First-principles data

| Crystal | System | Functional | Remark | Result |
|---|---|---|---|---|
| S in place of one Si atom in the top plane of the Si-terminated IrSi(011) surface | axes b < a < c | BEEF-vdW on rescaled rev-vdW-DF2 geometries | the same calculation in rev-vdW-DF2 missed its lab check on pure metals | ΔE for host + H2S(g) → host with S replacing one Si + H2(g) + Si(s) 0.14 eV |
| Sn in place of one Ir atom 2.3 Å below the Al/Ir-terminated IrAl(110) surface | - | r²SCAN+rVV10 on rescaled rev-vdW-DF2 geometries | the same calculation in rev-vdW-DF2 missed its lab check on pure metals | substitutional energy of Sn at the Ir site (reference states: crystalline α-Sn and Ir) 3.10 eV; seg. energy (ref. like site at depth 4.4 Å, negative favors this site) -1.22 eV |